When a sheet of ZrPI (+3% biaxial strain in its plane) is calculated with DFT-PBEsol, the average distance from each atom to its closest neighbor is 2.709 Å, the z_max − z_min of the atomic positions is 3.134 Å, the smallest first-neighbour distance of phosphorus is 2.538 Å and the maximum distance from P to its first-shell neighbors is 2.538 Å.
We ran DFT (LDA) on alpha-cristobalite silica (+3% (110) biaxial strain, out-of-plane dimension fixed) and found that its average distance from each atom to its closest neighbor is 1.609 Å, its smallest first-neighbour distance of oxygen is 1.609 Å and its maximum distance from O to its first-shell neighbors is 1.609 Å.
When GaAlO3 [R3c] (on the lattice of LuAlO3) is calculated with DFT-PBE, the average distance from each atom to its closest neighbor is 1.981 Å and the mean Ga-site bond distance (CN = 6) is 2.096 Å.
When Na4CuPdF8 [No. 2] (+2.4% (001) biaxial strain, out-of-plane dimension fixed) is calculated with DFT-r2SCAN, the average distance from each atom to its closest neighbor is 2.051 Å, the smallest first-neighbour distance of fluorine is 1.898 Å and the maximum distance from F to its first-shell neighbors is 1.988 Å.